Simulation summary

r2SCAN meta-GGA predicts that the (061) surface of Pd3Pb3Bi4 in Cmcm has a surface formation energy of 0.43 J m-2.